crystal & space group & system & functional & remark & result \\
\hline
zinc-blende ZnSe & F$\bar{4}$3m, cubic & Va$_\text{Se}$–Li$_\text{Zn}$ pair, charge +1, atom: Se with 3 Zn at 2.41 to 2.43 Å and 1 Li at 2.42 Å, 2.4 Å from the defect & HSE06 ΔSCF on r2SCAN geometries & such values missed their lab check, which had only other elements & Se 3d core-level shift relative to the perfect crystal -0.10 eV \\
amorphous indium gallium oxide with an atomic In:Ga ratio of 1:2 & - & O atom (bonded to 2 In and 1 Ga at 1.85 to 2.09 Å), pristine, quenched model 7 & LAK on r2SCAN geometries & such values missed their lab check; a learned potential made the glass & C_Q(¹⁷O) 4.52 MHz \\
single Ca atom on freestanding pristine monolayer GaS & - & at the site where it adsorbs & r2SCAN+rVV10 & this method missed its lab check & perpendicular distance from the mid-plane of the sheet 3.99 Å \\
α-quartz SiO2(0001) with 9.7 geminal silanols per nm² & - & ordered monolayer of the silanetriol C11H27NO3Si (O-H* + R-Si(OH)3 → O-Si(OH)2R* + H2O, R = 11-aminoundecyl), 4.87 molecules per nm², 1 per cell & rev-vdW-DF2 & not checked against measurements; the silanes aren't cross-linked; includes a rearrangement of the surface & ΔE$_{rxn}$ per molecule (vs uncoated surface + gas, negative if favourable) -1.36 eV; ΔE$_{rxn}$ per unit area (vs uncoated surface + gas, negative if exothermic) -6.6 eV/nm² \\
C diffusion along the Σ3 (111)[1-10] symmetric tilt grain boundary in fcc Cu & - & - & RPBE & the same calculation in r2SCAN missed its lab check & ΔE for moving the solute from its most stable bulk Cu site to the segregation site (negative = downhill) -0.03 eV \\
single copper adatom on Al(111) whose surface layer is a quarter In & - & - & r2SCAN+rVV10 & not checked against measurements; the adatom is metastable, as it's lower once it enters or rearranges the surface; the added element's arrangement is assumed & surface exchange barrier 0.392 eV \\
the reaction AlHF* → AlH* + F* on Al-terminated Ni2Al3(10-11) & - & - & harmonic transition-state theory on optB88-vdW//rev-vdW-DF2 & the same calculation in rev-vdW-DF2 missed its lab check on barriers & log10 k$_{fwd}$ (s⁻¹) at 200 °C 9.8; log10 k$_{fwd}$ (s⁻¹) at 300 °C 10.3; log10 k$_{fwd}$ (s⁻¹) at 400 °C 10.6; common logarithm of the rate constant of the back reaction in s⁻¹ per site, at 300 °C and unit coverages 8.5 \\
bare, unpassivated (001) surface of the monoclinic polymorph of HfO$_2$ & - & O atom (bonded to C; 3.7 Å above the adsorbate-free surface's top heavy atom) of intact adsorbed Mo(CO)6, adsorbate coverage of 0.95 per nm² & r2SCAN+rVV10 & the surface is metastable, as it has a lower form; a bond of the surface opens & interatomic distance between bonded O and C atoms 1.14 Å \\
a bilayer of GaSe-type In2SSe (S-In-In-Se from the bottom) on GaSe-type In2SSe (Se-In-In-S from the bottom) sliding from AbbA BccB to AbbA CaaC stacking & - & sites lettered from the bottom, anions in capitals & r2SCAN+rVV10 & not checked against measurements & sliding energy barrier per unit area 1.691 meV Å⁻²; ideal interlayer shear strength 376 MPa; single-layer 2D elastic constant C$_{11}$ 63.2 N/m; single-layer 2D elastic constant C$_{12}$ 18.8 N/m \\
wurtzite AlN & P63mc & Mn on Al's site, charge +2, spin 1, about C3v symmetry, nucleus: Mn with 4 N at 1.80 to 1.81 Å, part of the defect and with the most spin & PBEsol on HSE06 geometries & not checked against measurements & manganese-55 quadrupolar coupling constant 2.47 MHz \\
amorphous 1:1:4 indium-gallium-zinc oxide & - & O atom (neighbours Zn at 1.88 Å (which has 4 O), In at 2.06 Å (3 O), In at 2.14 Å (5 O); 2.91 Å from the defect) at an O vacancy with one H 3.6 Å away (charge 0; as H on metal; the missing O was bonded to 2 In and 2 Zn; the metals nearest to the vacant site are In at 1.9 Å, In at 2.2 Å, Zn at 2.3 Å, Zn at 2.5 Å and In at 3.5 Å) & LAK on r2SCAN geometries & a learned potential made the glass; it may ionize in a larger cell; this form is never the stable one in HSE06 & s-channel spin population in the atom's projector augmented-wave sphere 0.007 electrons; on-site p spin magnetisation within the PAW radius 0.065 electrons \\
a-Ga$_2$O$_3$ & - & O atom (bonded to 3 Ga; 3.95 Å from the defect) at an O vacancy (charge 0; the missing O was bonded to 3 Ga; nearest metals Ga at 1.4 Å, Ga at 1.7 Å, Ga at 2.3 Å, Ga at 3.0 Å and Ga at 3.6 Å) & LAK on r2SCAN geometries & such values missed their lab check; a learned potential made the glass & C_Q(¹⁷O) 5.17 MHz \\
ordered Hf$_{0.5}$Zr$_{0.5}$O$_2$ & Pc, monoclinic & H$_\text{i}$–Y$_\text{Zr}$ pair, total spin moment of 0 μB in the 0 charge state and 1 μB in the -1 charge state & HISS & one charge is never the lowest (negative U); the host also self-traps holes; such values missed their lab check & photon energy of vertical emission on hole capture at charge -1, if radiative 4.96 eV \\
zinc-blende Si$_{0.5}$Ge$_{0.5}$ & - & Va$_\text{Ge}$–C$_\text{Si}$ pair, ordered alloy, total magnetic moment 1 μB for q = -1 and 0 μB for q = -2 & HISS & the same atoms are lower as another defect; such values missed their lab check & reorganization energy in charge state -1, from the optimized geometry of charge state -2 0.19 eV; Huang–Rhys factor on the q = -1 potential energy surface, starting from the q = -2 structure 7.7; effective phonon energy at charge -1, -1/-2 configuration coordinate 25 meV; reorganization energy in charge state -2, from the optimized geometry of charge state -1 0.17 eV; Huang–Rhys factor on the q = -2 potential energy surface, starting from the q = -1 structure 7.0; effective phonon energy at charge -2, -1/-2 configuration coordinate 24 meV \\
hydroxylated α-Al$_2$O$_3$(0001) with a bridging OH density of 15.3 nm⁻² & - & band of the bend of OH bonded to two Al (the 3rd highest in wavenumber of 4 such; one mode per cell) at the reacting site after the step O-H* + MoF6 → O-MoF5* + HF, cell area 1.4 nm² & DFT (PBEsol) & not checked against measurements; the product may have lower forms; rough, from few k-points & IR intensity per cell summed over both in-plane directions 43 km/mol \\
gaseous CuBr & - & name: copper monobromide & binary-encounter-Bethe (BEB) theory on G0W0 levels//ωB97X-D3(BJ) & not checked against measurements & Maxwell-averaged electron ionisation rate coefficient ⟨σv⟩ at T$_e$ = 2 eV 3.1e-16 m³/s; Maxwell-averaged electron ionisation rate coefficient ⟨σv⟩ at T$_e$ = 3 eV 2.2e-15 m³/s; Maxwell-averaged electron ionisation rate coefficient ⟨σv⟩ at T$_e$ = 5 eV 1.2e-14 m³/s; Maxwell-averaged electron ionisation rate coefficient ⟨σv⟩ at T$_e$ = 10 eV 5.6e-14 m³/s \\